DFT results

silinaite (NaLiSi2O5·2H2O) by r²SCAN -> bulk elastic modulus 53 GPa
YWC2 [Pnma, No. 62] by r²SCAN -> bulk elastic modulus 215 GPa
Mn2GaS4 [Fd-3m] by r²SCAN -> bulk elastic modulus 84 GPa
CaLa2PtO6 [P21/c, No. 14] by r²SCAN -> bulk elastic modulus 151 GPa
YScRh [Pnma, No. 62] by r²SCAN -> bulk elastic modulus 81 GPa
Sr2AgGe3 [Fmmm] by r²SCAN -> bulk elastic modulus 54 GPa
SrRhSb [P21/c] by r2SCAN+rVV10 -> bulk elastic modulus 57 GPa
YIrSb [P-62m, No. 189] by r²SCAN -> bulk elastic modulus 131 GPa